DFT results

Formula  Functional  Remark  E_ads relative to the isolated atom, incorporated or surface-restructured configuration [eV]
a single Co adatom on Al(111) with Sn in a quarter of its top layer  r2SCAN+rVV10  this method missed its lab check on metal adatoms; functionals disagree on its spin; the added element's arrangement is assumed; one such structure, met by chance  -5.592
single W adatom at a close-packed step of Ir(100)  r2SCAN+rVV10  this method missed its lab check on metal adatoms; one such structure, met by chance  -8.528